DFT results

Q: What does r2SCAN give for Sr3In4Sn2 in C2/m?
A: The 450 nm reflectance is 60 %, the 550 nm reflectance is 58 %, the 633 nm reflectance is 56 % and the 650 nm reflectance is 56 %.